Within r2SCAN, Mg3Si2 (space group P4/mbm, No. 127) is found to have an a of 6.886 Å and a cell length c of 4.014 Å.
ordered Al0.5Ga1.5S2Se (space group Cm, No. 8) was studied in HSE06, where its calculated VBM–CBM gap equals 3.57 eV.
a (110)-oriented ordered Ba0.25Ca0.75Se surface (space group P4/mmm, No. 123) (6.1 Å film) was studied in MACE-MPA-0 (machine-learned potential), where its E_surf equals 0.29 J m-2.
Within HSE06, Na2LaYTeS3 (space group Pm, No. 6) (remark: doubtful: it includes the strain energy of another functional's geometry) is found to have an energy relative to the composition-weighted average of Na2LaYS4 and Na2LaYTe4 in their P2/m forms of 41.83 meV/atom.
A neutral vacant Pd site (Va_{Pd}) (11-fold site) in TiPd5Si (space group P4/mmm, No. 123) (28-atom cell) was studied in LDA, where its average DOS within approximately ±0.4 eV of the Fermi level equals 0.598 states/eV per atom.
Mg-site Na (Na_{Mg}) in magnesium telluride (space group F-43m, No. 216) (1 in 16) was studied in SCAN+rVV10 (remark: doubtful), where its total spin magnetic moment of the cell equals 1 Bohr magnetons.
Within TASK, Ge-site Fe (Fe_{Ge}) in Bi2Ge3O9 (space group P63/m, No. 176) (1 in 6) is found to have a total spin magnetic moment of the cell of 4 Bohr magnetons and a highest spin magnetic moment among all atomic sites of 3.453 Bohr magnetons.
Within HSE06, the (110) surface of Zr2NbIn (space group P4/mmm) (5.0 Å film) (remark: doubtful: it includes the strain energy of another functional's geometry) is found to have an E_surf of 1.71 J m-2.
Within HLE16, a (100)-oriented ordered In0.2Ga0.8Sb surface (space group Imm2, No. 44) (6.6 Å film) is found to have a valence band maximum below the vacuum level of 5.78 eV.
W4Mo3C7 (space group P-6m2, No. 187) was studied in LDA, where its average DOS within approximately ±0.4 eV of the Fermi level equals 0.200 states/eV per atom.
BeZnS2 (space group Cm) was studied in PBEsol, where its Debye temperature from elastic constants equals 468.6 K.
Within PET-OMat-S (machine-learned potential), AgCuAu2Sn2 (space group Immm, No. 71) is found to have an E_f of -0.10 eV per atom.